Calculated properties

Crystal; Symmetry; Case; Method; Remark; Result; experiment
Ti4CP; I-4m2; -; r2SCAN; -; N(E) within ~0.2 eV of E_F 0.736 states/eV per atom; -
nickel; -; -; r2SCAN; -; "N(E) within ~0.2 eV of E_F 1.227 states/eV per atom; ⟨v_F⟩ 3.545 10⁵ m/s; spin polarization ratio near the Fermi energy -76.93 %; maximum site-projected spin moment 0.799 μ_B"; ordered moment 0.6 μB (fcc, for Ni, 0 K, neutron diffraction)
niobium ditelluride; -; atomically thin sheet; SCAN; -; N(E) within ~0.2 eV of E_F 0.702 states/eV per atom; -
trigonal AlIn2P2Sb; P3m1; constrained to the In2AlAs2Sb lattice; PBE; doubtful; N(E) within ~0.2 eV of E_F 0.055 states/eV per atom; -
orthorhombic CuLiAsCl; Pmmn; constrained to the LiAgAsCl lattice; PBE+D4; -; N(E) within ~0.2 eV of E_F 0.256 states/eV per atom; -
trigonal TaNbN2; P-3m1; -; PBEsol; -; "N(E) within ~0.2 eV of E_F 0.262 states/eV per atom; ⟨v_F⟩ 4.447 10⁵ m/s"; -
RuB2; Pmmn; -; r2SCAN+rVV10; -; N(E) within ~0.2 eV of E_F 0.195 states/eV per atom; -
cubic MgSc; Pm-3m; constrained to the ScAg lattice; LDA; -; "N(E) within ~0.2 eV of E_F 1.171 states/eV per atom; ⟨v_F⟩ 2.989 10⁵ m/s"; -